First-principles data

Compound  Symmetry  System  Method  Remark  Surface energy σ [J m-2]
WCr2Si6  C222  (001) slab, 19.2 Å thick film  DFT (LDA)  doubtful: it includes the strain energy of another functional's geometry  2.21
2H delafossite AuAlO2  -  (11-20) slab, 5.9 Å thick film  MACE-MPA-0 (machine-learned potential)  -  0.99